Calculated properties

[r2SCAN with semicore states] amorphous Ga-Zn-O with Ga:Zn = 5:1, O atom (bonded to 2 Ga and 1 Zn at 1.80 to 1.95 Å), quenched structure 7, no defects (remark: such values missed their lab check; a learned potential made the glass): quadrupole coupling C_Q of ¹⁷O = 4.27 MHz